{"formula": "Nb4AlC3", "sg": "P63/mmc", "case": "(10-11) surface", "xc": "r²SCAN", "surface energy σ [J m-2]": 2.37}
{"formula": "ThTaB₄(131)", "sg": "Cmmm", "xc": "r2SCAN+rVV10", "surface energy σ [J m-2]": 2.62}